Relaxed structures from a DFT study of Cl on O's site next to a vacancy of Cu in Cu2O (Pn-3m)

They can include metastable forms and reference structures, such as a clean host or a free molecule. Learned potentials proposed many of the starting structures, and made any amorphous part.

A periodic cell (ClCu79O39), relaxed in HSE06:
119
Lattice="-8.5633 4.2816 8.5633 8.5633 -8.5633 4.2816 8.5633 4.2816 8.5633" pbc="T T T"
Cu 1.089 -1.054 1.077
O 2.161 -2.136 2.139
Cu 3.227 -1.063 3.218
Cu 1.101 1.112 3.166
O 4.304 -4.26 4.309
O 0.036 0.042 4.257
O 4.31 -0.019 4.308
Cu 7.508 -3.253 5.347
Cu 1.086 -1.043 5.331
Cu -1.05 1.092 5.331
Cu 7.506 -7.484 5.357
Cu 5.367 -5.344 5.366
Cu 3.214 -3.197 5.366
Cu 5.377 -1.1 5.365
Cu 3.217 1.025 5.376
O 6.429 -6.419 6.427
O 6.449 -2.175 6.424
O 2.119 -2.136 6.42
O -2.145 2.128 6.416
O 2.148 2.142 6.401
O 6.499 2.058 6.487
Cu 7.503 -5.348 7.501
Cu 1.055 -3.215 7.487
Cu 5.363 -3.227 7.497
Cu 9.591 -3.196 7.492
Cu 3.196 -1.081 7.496
Cu 7.502 -1.087 7.494
Cu -1.02 -1.014 7.474
Cu 5.378 1.018 7.533
Cu -3.22 1.06 7.483
Cu 1.088 1.086 7.495
Cu -5.366 3.226 7.505
Cu -1.089 3.199 7.497
Cu 3.206 3.204 7.481
Cu 7.532 3.182 7.525
O 4.271 4.274 8.547
O 4.28 -4.286 8.565
O 8.55 -4.264 8.588
O 0.027 0.025 8.584
O 4.264 -0.021 8.578
O 8.553 0.012 8.554
O -0.028 4.262 8.586
Cu 5.349 -5.357 9.635
Cu 3.211 -3.215 9.632
Cu 1.084 -1.065 9.641
Cu -1.07 1.08 9.636
Cu 3.2 1.057 9.645
Cu 7.498 1.09 9.634
Cu -3.238 3.222 9.638
Cu 1.054 3.195 9.646
Cu 5.356 3.223 9.626
Cu 9.595 -5.354 9.656
Cu 7.472 -3.206 9.655
Cu 11.6 -3.185 9.67
Cu 5.336 -1.082 9.653
Cu 9.596 -1.029 9.669
O 2.148 -2.143 10.7
O 6.405 -2.143 10.729
O -2.157 2.143 10.689
O 2.127 2.126 10.711
O 6.44 2.174 10.702
O 10.64 -2.068 10.794
Cu 13.895 -3.231 11.748
Cu 1.079 -3.205 11.779
Cu 5.326 -3.205 11.799
Cu 9.586 -3.19 11.827
Cu -1.086 -1.109 11.753
Cu 3.217 -1.067 11.775
Cu 7.486 -1.067 11.781
Cu 11.762 -1.025 11.828
Cu 1.065 1.038 11.777
Cu -3.206 1.079 11.779
Cu 5.369 1.095 11.757
Cu 9.649 1.081 11.768
Cu -1.068 3.193 11.761
Cu 3.197 3.209 11.764
Cu 7.524 3.25 11.758
Cu -3.188 5.307 11.775
Cu 1.082 5.338 11.763
Cu 5.344 5.364 11.763
O 0.008 -4.274 12.847
O -0.006 -0.049 12.828
O 4.303 0.021 12.821
O 8.582 -0.001 12.831
O 0.026 4.248 12.822
O 4.258 4.301 12.82
O 4.249 -4.264 12.868
Cu 3.169 -3.181 13.933
Cu 7.469 -3.218 13.928
Cu 11.772 -3.214 13.908
Cu 1.079 -1.109 13.912
Cu 5.37 -1.069 13.87
Cu 9.639 -1.067 13.915
Cu 3.21 1.086 13.868
Cu 7.539 1.114 13.872
Cu 1.084 3.181 13.905
Cu 5.378 3.266 13.866
Cu -1.02 5.293 13.933
Cu 3.203 5.367 13.906
O 6.499 2.233 14.919
O 2.156 -2.102 14.987
O 6.396 -2.138 14.986
O 10.706 -2.141 14.983
O 2.143 2.111 14.986
O 2.142 6.432 14.987
Cu 5.383 1.107 15.878
Cu 7.479 -1.08 16.046
Cu 3.201 3.196 16.045
Cu 11.774 -1.071 16.056
Cu 1.074 5.359 16.056
Cl 4.026 -0.256 16.866
O 8.547 -0.015 17.114
O 4.269 4.265 17.111
Cu 5.387 -1.246 18.221
Cu 9.629 -1.071 18.193
Cu 7.469 1.046 18.174
Cu 5.33 3.189 18.172
Cu 3.214 5.349 18.189
O 6.391 2.112 19.232

A periodic cell (ClCu79O39), relaxed in DD-r2SCAN (12.1% exact exchange):
119
Lattice="-8.4975 4.2487 8.4975 8.4975 -8.4975 4.2487 8.4975 4.2487 8.4975" pbc="T T T"
Cu 1.082 -1.043 1.072
O 2.149 -2.113 2.126
Cu 3.208 -1.054 3.199
Cu 1.116 1.13 3.16
O 0.049 0.053 4.223
O 4.272 -4.23 4.277
O 4.286 -0.022 4.282
Cu 7.45 -7.426 5.32
Cu 5.328 -5.304 5.327
Cu 3.188 -3.175 5.328
Cu 7.46 -3.238 5.31
Cu 5.343 -1.098 5.329
Cu 1.082 -1.032 5.292
Cu 3.191 0.999 5.35
Cu -1.038 1.085 5.292
O 6.383 -6.37 6.383
O 6.408 -2.166 6.378
O 2.101 -2.122 6.374
O -2.13 2.108 6.37
O 2.124 2.119 6.351
O 6.432 2.073 6.417
Cu 1.044 -3.194 7.432
Cu 5.324 -3.204 7.443
Cu 9.498 -3.156 7.432
Cu 3.173 -1.069 7.436
Cu 7.448 -1.079 7.437
Cu -1.026 -1.022 7.428
Cu -3.198 1.048 7.428
Cu 1.074 1.071 7.439
Cu -1.076 3.176 7.436
Cu 3.176 3.177 7.419
Cu 7.444 -5.304 7.45
Cu 5.335 1.029 7.461
Cu -5.329 3.208 7.455
Cu 7.468 3.171 7.459
O 4.246 -4.253 8.503
O 8.478 -4.223 8.529
O 0.02 0.017 8.518
O 4.237 -0.011 8.504
O 8.491 0.013 8.491
O -0.017 4.235 8.507
O 4.235 4.239 8.477
Cu 5.318 3.203 9.549
Cu 5.305 -5.318 9.566
Cu 9.502 -5.314 9.596
Cu 3.186 -3.19 9.562
Cu 7.405 -3.175 9.588
Cu 11.511 -3.192 9.557
Cu 1.073 -1.059 9.57
Cu 5.295 -1.065 9.576
Cu 9.537 -1.026 9.588
Cu -1.065 1.07 9.561
Cu 3.176 1.052 9.566
Cu 7.446 1.089 9.558
Cu -3.22 3.204 9.568
Cu 1.047 3.172 9.567
O 2.132 -2.124 10.623
O -2.144 2.127 10.603
O 2.107 2.108 10.628
O 6.401 2.17 10.618
O 6.347 -2.119 10.654
O 10.586 -2.066 10.687
Cu 1.072 -3.179 11.692
Cu 5.275 -3.171 11.718
Cu 9.53 -3.166 11.719
Cu 13.785 -3.208 11.653
Cu -1.072 -1.107 11.667
Cu 3.196 -1.053 11.683
Cu 7.429 -1.052 11.693
Cu 11.684 -1.025 11.727
Cu 1.06 1.023 11.69
Cu -3.181 1.07 11.689
Cu 5.335 1.096 11.66
Cu 9.578 1.077 11.68
Cu -1.065 3.172 11.668
Cu 3.173 3.181 11.676
Cu 7.477 3.236 11.669
Cu -3.148 5.249 11.681
Cu 1.071 5.299 11.672
Cu 5.306 5.318 11.677
O 0.005 -0.063 12.736
O 4.276 0.03 12.715
O 8.517 0.006 12.735
O 0.016 4.223 12.725
O 4.231 4.26 12.727
O 0.008 -4.241 12.752
O 4.203 -4.219 12.783
Cu 5.342 -1.06 13.744
Cu 3.183 1.094 13.741
Cu 7.419 -3.193 13.811
Cu 11.681 -3.191 13.799
Cu 1.093 -1.089 13.829
Cu 9.567 -1.057 13.806
Cu 7.472 1.1 13.778
Cu 1.069 3.162 13.795
Cu 5.332 3.226 13.773
Cu -1.025 5.27 13.82
Cu 3.183 5.323 13.801
Cu 3.154 -3.13 13.854
O 6.428 2.191 14.829
O 6.347 -2.127 14.861
O 10.625 -2.125 14.866
O 2.178 -2.041 14.917
O 2.118 2.094 14.863
O 2.131 6.384 14.873
Cu 5.305 1.058 15.754
Cu 7.418 -1.076 15.919
Cu 11.683 -1.064 15.935
Cu 3.17 3.168 15.919
Cu 1.067 5.32 15.932
Cl 3.935 -0.313 16.68
O 8.478 -0.02 16.983
O 4.229 4.229 16.979
Cu 5.315 -1.229 18.046
Cu 7.406 1.034 18.033
Cu 5.285 3.162 18.031
Cu 9.556 -1.065 18.054
Cu 3.189 5.31 18.05
O 6.343 2.097 19.085

A periodic cell (ClCu79O39, charge -1, net moment 1 μB), relaxed in DD-r2SCAN (12.1% exact exchange):
119
Lattice="-8.4975 4.2487 8.4975 8.4975 -8.4975 4.2487 8.4975 4.2487 8.4975" pbc="T T T"
Cu 1.022 -1.106 1.02
O 2.094 -2.162 2.096
Cu 1.001 0.958 3.122
Cu 3.153 -1.084 3.155
O 4.226 -4.271 4.223
O 4.209 -0.008 4.211
O -0.043 -0.042 4.27
Cu 7.429 -7.464 5.286
Cu 5.299 -5.313 5.3
Cu 3.169 -3.209 5.295
Cu 1.045 -1.087 5.321
Cu 5.267 -1.04 5.3
Cu 3.135 1.006 5.314
Cu -1.075 1.054 5.324
Cu 7.468 -3.1 5.396
O 6.256 2.165 6.268
O 6.37 -6.38 6.351
O 2.119 -2.149 6.376
O 6.314 -2.08 6.399
O -2.128 2.128 6.386
O 2.129 2.126 6.382
Cu 7.437 -5.324 7.423
Cu 1.046 -3.192 7.447
Cu 5.277 -3.179 7.447
Cu 9.518 -3.154 7.421
Cu -1.102 -1.1 7.434
Cu 3.183 -1.065 7.422
Cu 1.061 1.06 7.434
Cu 5.264 1.082 7.368
Cu -5.304 3.153 7.413
Cu -1.051 3.204 7.426
Cu 3.216 3.218 7.394
Cu 7.361 3.153 7.366
Cu 7.42 -1.053 7.459
Cu -3.173 1.052 7.454
O 8.444 4.189 8.439
O 4.229 -4.262 8.504
O 8.496 -4.26 8.489
O -0.016 -0.016 8.472
O 4.259 -0.001 8.475
O 8.517 -0.022 8.522
O -4.208 4.197 8.459
Cu 1.058 -1.058 9.549
Cu 5.319 -1.056 9.549
Cu 9.602 -1.122 9.533
Cu 3.203 1.076 9.528
Cu 1.075 3.226 9.527
Cu 5.308 3.195 9.533
Cu 5.304 -5.319 9.562
Cu 9.509 -5.347 9.58
Cu 3.168 -3.19 9.563
Cu 7.444 -3.191 9.552
Cu 7.436 1.048 9.56
Cu -1.042 1.06 9.561
Cu -3.157 3.166 9.563
Cu 12.197 -3.072 9.675
O 10.693 -2.207 10.538
O 2.106 -2.125 10.623
O 6.385 -2.118 10.611
O -2.095 2.115 10.645
O 6.348 2.11 10.599
O 2.159 2.173 10.573
O -1.952 -1.958 10.79
Cu 9.599 -3.203 11.623
Cu 11.683 -1.104 11.638
Cu -3.183 5.253 11.637
Cu 1.043 -3.213 11.678
Cu 5.328 -3.194 11.669
Cu 13.871 -3.126 11.668
Cu 3.179 -1.07 11.69
Cu 7.426 -1.053 11.696
Cu 5.297 1.05 11.678
Cu 9.537 1.048 11.685
Cu -3.183 1.059 11.695
Cu 1.149 1.152 11.722
Cu -1.055 3.207 11.706
Cu 3.221 3.203 11.674
Cu 7.403 3.159 11.683
Cu 1.057 5.319 11.69
Cu 5.327 5.307 11.685
Cu -0.908 -0.906 11.836
O 8.507 -4.207 12.722
O 12.772 -4.215 12.714
O 4.243 -0.006 12.751
O 8.47 0.018 12.774
O 4.285 4.241 12.766
O -0.001 4.277 12.776
O 0.142 0.156 12.888
Cu 3.137 -3.296 13.741
Cu 7.451 -3.159 13.808
Cu 11.691 -3.181 13.788
Cu 1.091 -1.114 13.832
Cu 5.33 -1.093 13.765
Cu 9.548 -1.058 13.807
Cu 3.174 1.099 13.772
Cu 1.078 3.226 13.84
Cu -1.127 5.345 13.775
Cu 3.194 5.298 13.807
Cu 7.373 1.036 13.857
Cu 5.288 3.134 13.854
O 2.038 -2.316 14.771
O 6.378 -2.121 14.882
O 10.615 -2.133 14.855
O 6.291 2.047 14.944
O 2.14 2.147 14.889
O 2.107 6.354 14.854
Cu 11.67 -1.071 15.928
Cu 1.055 5.298 15.938
Cu 7.391 -1.03 15.969
Cu 3.23 3.159 15.973
Cu 5.431 1.17 16.44
Cl 3.69 -0.529 16.451
O 8.471 0.025 17.026
O 4.295 4.225 17.032
Cu 9.539 -1.06 18.06
Cu 7.423 1.118 18.12
Cu 5.381 3.174 18.123
Cu 3.19 5.28 18.059
Cu 5.428 -0.552 18.169

A periodic cell (ClCu79O39), relaxed in r2SCAN:
119
Lattice="-8.4939 4.2469 8.4939 8.4939 -8.4939 4.2469 8.4939 4.2469 8.4939" pbc="T T T"
O 0.006 0.003 0.007
Cu 1.082 -1.045 1.073
O 2.153 -2.106 2.131
Cu 3.213 -1.049 3.205
Cu 1.122 1.137 3.158
O 0.056 0.058 4.22
O 4.27 -4.228 4.279
O 4.292 -0.018 4.287
Cu 7.447 -7.425 5.319
Cu 5.327 -5.301 5.329
Cu 3.185 -3.176 5.331
Cu 7.463 -3.243 5.312
Cu 5.345 -1.1 5.331
Cu 1.085 -1.029 5.292
Cu -1.034 1.087 5.29
Cu 3.19 0.977 5.373
O 2.117 2.115 6.347
O 6.384 -6.367 6.383
O 6.408 -2.17 6.378
O 2.097 -2.123 6.377
O -2.13 2.104 6.37
O 6.415 2.095 6.395
Cu 1.039 -3.195 7.433
Cu 5.32 -3.204 7.444
Cu 9.471 -3.13 7.43
Cu 3.173 -1.063 7.431
Cu 7.448 -1.08 7.435
Cu -1.035 -1.034 7.432
Cu -3.199 1.043 7.425
Cu 5.326 1.043 7.443
Cu 1.071 1.068 7.439
Cu -1.069 3.176 7.426
Cu 3.173 3.176 7.412
Cu 7.459 3.172 7.45
Cu 7.441 -5.298 7.451
Cu -5.329 3.206 7.455
O 4.241 -4.251 8.504
O 8.471 -4.214 8.529
O 0.016 0.01 8.513
O 4.241 -0.003 8.494
O 8.49 0.012 8.489
O -0.006 4.238 8.491
Cu 11.53 -3.204 9.533
Cu 5.319 3.204 9.542
Cu 5.3 -5.318 9.566
Cu 9.476 -5.308 9.614
Cu 3.181 -3.188 9.563
Cu 7.395 -3.17 9.587
Cu 1.071 -1.06 9.569
Cu 5.293 -1.058 9.571
Cu 9.546 -1.031 9.576
Cu -1.066 1.067 9.554
Cu 3.175 1.054 9.558
Cu 7.446 1.091 9.553
Cu -3.224 3.208 9.568
Cu 1.048 3.172 9.558
O 2.129 -2.123 10.625
O -2.144 2.125 10.596
O 2.104 2.107 10.621
O 6.404 2.175 10.613
O 6.339 -2.113 10.654
O 10.607 -2.073 10.663
Cu 13.776 -3.208 11.64
Cu 5.337 1.099 11.649
Cu 1.069 -3.181 11.69
Cu 5.265 -3.164 11.721
Cu 9.543 -3.166 11.697
Cu -1.069 -1.109 11.664
Cu 3.197 -1.049 11.678
Cu 7.424 -1.048 11.691
Cu 11.687 -1.026 11.716
Cu 1.064 1.019 11.688
Cu -3.178 1.069 11.686
Cu 9.577 1.082 11.679
Cu -1.07 3.176 11.66
Cu 3.173 3.174 11.673
Cu 7.479 3.238 11.666
Cu -3.121 5.225 11.675
Cu 1.071 5.295 11.665
Cu 5.309 5.313 11.675
O 12.726 -4.257 12.718
O 0.012 -0.071 12.735
O 4.279 0.034 12.707
O 8.513 0.012 12.732
O 0.01 4.226 12.719
O 4.237 4.25 12.723
O 4.191 -4.212 12.784
Cu 5.363 -1.057 13.717
Cu 3.184 1.117 13.712
Cu 7.425 -3.19 13.796
Cu 11.677 -3.189 13.791
Cu 1.099 -1.094 13.831
Cu 9.566 -1.055 13.798
Cu 7.46 1.091 13.784
Cu 1.064 3.165 13.786
Cu 5.324 3.208 13.78
Cu -1.036 5.28 13.805
Cu 3.189 5.317 13.794
Cu 3.145 -3.122 13.857
O 6.346 -2.132 14.846
O 2.113 2.093 14.85
O 6.409 2.169 14.845
O 10.622 -2.124 14.859
O 2.195 -2.02 14.932
O 2.135 6.377 14.865
Cu 5.288 1.03 15.77
Cu 7.409 -1.079 15.913
Cu 11.677 -1.065 15.931
Cu 3.164 3.162 15.911
Cu 1.066 5.318 15.924
Cl 3.894 -0.352 16.639
O 8.472 -0.026 16.979
O 4.22 4.228 16.972
Cu 5.31 -1.184 18.019
Cu 9.552 -1.069 18.048
Cu 7.392 1.027 18.023
Cu 5.277 3.16 18.023
Cu 3.186 5.31 18.046
O 6.34 2.101 19.077

A periodic cell (ClCu79O39, charge -1, net moment 1 μB), relaxed in r2SCAN:
119
Lattice="-8.4939 4.2469 8.4939 8.4939 -8.4939 4.2469 8.4939 4.2469 8.4939" pbc="T T T"
Cu 1.016 -1.109 1.01
O 2.09 -2.162 2.086
Cu 3.15 -1.089 3.149
Cu 1.018 0.972 3.114
O 4.216 -4.28 4.205
O -0.042 -0.031 4.246
O 4.2 -0.005 4.204
Cu 7.428 -7.46 5.282
Cu 5.293 -5.31 5.292
Cu 3.162 -3.212 5.275
Cu 1.045 -1.077 5.301
Cu 5.259 -1.036 5.294
Cu 3.113 0.967 5.335
Cu -1.07 1.061 5.31
Cu 7.471 -3.098 5.408
O 6.369 -6.372 6.343
O 6.229 2.168 6.257
O 2.119 -2.143 6.354
O 6.306 -2.074 6.395
O -2.126 2.126 6.379
O 2.12 2.112 6.388
Cu 7.431 -5.32 7.425
Cu 1.057 -3.187 7.432
Cu 5.271 -3.177 7.44
Cu 9.483 -3.133 7.414
Cu -1.118 -1.107 7.422
Cu 3.181 -1.062 7.407
Cu 1.049 1.049 7.441
Cu -3.174 1.053 7.444
Cu 5.248 1.081 7.363
Cu -5.309 3.149 7.411
Cu -1.051 3.204 7.422
Cu 3.202 3.202 7.41
Cu 7.345 3.153 7.354
Cu 7.421 -1.063 7.462
O 8.436 4.187 8.427
O 4.225 -4.262 8.495
O 8.497 -4.263 8.491
O -0.033 -0.03 8.469
O 4.257 -0.009 8.475
O 8.517 -0.032 8.529
O -4.22 4.196 8.46
Cu 1.056 -1.061 9.543
Cu 5.318 -1.063 9.549
Cu 9.607 -1.143 9.525
Cu 3.195 1.067 9.523
Cu 1.064 3.223 9.524
Cu 5.301 3.192 9.523
Cu 9.471 -5.365 9.604
Cu 5.3 -5.319 9.554
Cu 3.168 -3.188 9.556
Cu 7.442 -3.195 9.554
Cu 7.435 1.043 9.559
Cu -1.048 1.06 9.558
Cu -3.162 3.17 9.566
Cu 12.235 -3.055 9.668
O 10.698 -2.241 10.514
O 2.109 -2.122 10.618
O 6.383 -2.123 10.613
O -2.095 2.119 10.644
O 6.341 2.108 10.588
O 2.147 2.165 10.565
O -1.937 -1.944 10.797
Cu 9.599 -3.218 11.613
Cu 11.68 -1.126 11.614
Cu -3.163 5.222 11.622
Cu 1.048 -3.212 11.673
Cu 5.319 -3.192 11.672
Cu 13.875 -3.115 11.67
Cu 3.185 -1.067 11.682
Cu 7.418 -1.053 11.701
Cu 5.295 1.047 11.671
Cu 9.534 1.047 11.675
Cu -3.187 1.058 11.686
Cu 1.153 1.147 11.729
Cu -1.063 3.218 11.706
Cu 3.212 3.197 11.665
Cu 7.399 3.164 11.662
Cu 1.054 5.317 11.687
Cu 5.322 5.31 11.671
Cu -0.896 -0.9 11.849
O 8.494 -4.199 12.722
O 12.767 -4.212 12.7
O 4.277 4.243 12.748
O 4.244 -0.007 12.752
O 8.47 0.02 12.768
O -0.005 4.282 12.78
O 0.158 0.152 12.908
Cu 5.351 -1.101 13.737
Cu 3.165 1.12 13.738
Cu 3.136 -3.284 13.75
Cu 11.685 -3.187 13.778
Cu 7.449 -3.147 13.813
Cu 1.111 -1.12 13.848
Cu 9.548 -1.058 13.798
Cu 7.364 1.035 13.844
Cu 5.272 3.13 13.835
Cu 1.076 3.229 13.84
Cu -1.138 5.349 13.771
Cu 3.186 5.295 13.795
O 2.094 -2.274 14.815
O 10.609 -2.138 14.845
O 2.1 6.345 14.85
O 6.375 -2.11 14.891
O 6.269 2.038 14.925
O 2.137 2.142 14.884
Cu 11.662 -1.073 15.915
Cu 1.052 5.29 15.937
Cu 7.39 -1.015 15.975
Cu 3.228 3.16 15.964
Cl 3.691 -0.516 16.486
Cu 5.463 1.186 16.455
O 8.485 0.038 17.02
O 4.297 4.225 17.023
Cu 9.544 -1.058 18.05
Cu 3.186 5.276 18.044
Cu 7.444 1.135 18.121
Cu 5.39 3.187 18.123
Cu 5.467 -0.517 18.161
